Within LDA, AlVSe4 in P2/m is found to have a net magnetization of 0.0 μB per atom. Within SCAN, TiWV2O8 in P2 (periodic 2/2 multilayer) is found to have a net magnetization of 0.3 μB per atom. MoVS2Se2 in P3m1 was studied in PBE+D3(BJ), where its net magnetization equals 0.1 μB per atom. Within LDA, an atomically thin sheet of cobaltous chloride (bilayer, parallel stacking, Cl over Co) is found to have a net magnetization of 1.0 μB per atom. CoRhNi2Cu2 in P3m1 (periodic 2/2 multilayer) was studied in PBE, where its net magnetization equals 0.5 μB per atom. Within PBE, TiWCo4Al2 in P4/mmm (periodic 1/1 multilayer) is found to have a net magnetization of 0.5 μB per atom. Within PBEsol, MnCoPtNi in P4mm is found to have a net magnetization of 1.6 μB per atom. PdFe2 in I4/mmm was studied in revTPSS, where its net magnetization equals 2.0 μB per atom. Fe2MnCoB4 in Pm (periodic 1/1 multilayer) was studied in TPSS, where its net magnetization equals 0.6 μB per atom. An atomically thin sheet of vanadium(IV) sulfide was studied in PBEsol, where its net magnetization equals 0.1 μB per atom. Gd2LaYO6 in P3m1 (periodic 2/2 multilayer) was studied in PBEsol, where its net magnetization equals 1.4 μB per atom. Within PBE, PtNiCu in P3m1 is found to have a net magnetization of 0.2 μB per atom. Within r2SCAN, TiVO4 in Cmmm (periodic 1/1 multilayer) is found to have a net magnetization of 0.2 μB per atom. Within LDA, Mn3Fe3SnGe in P3m1 (periodic 2/2 multilayer) is found to have a net magnetization of 1.3 μB per atom. Within PBE, IrNi2Cu3 in P3m1 is found to have a net magnetization of 0.2 μB per atom. Within PBEsol+D3, an atomically thin sheet of Ce2TeI2 is found to have a net magnetization of 0.4 μB per atom. Within SCAN, Li2VS2 in Fmm2 is found to have a net magnetization of 0.4 μB per atom. An atomically thin sheet of CrPCl (bilayer, parallel stacking, P over Cl) was studied in r2SCAN+rVV10, where its net magnetization equals 0.7 μB per atom.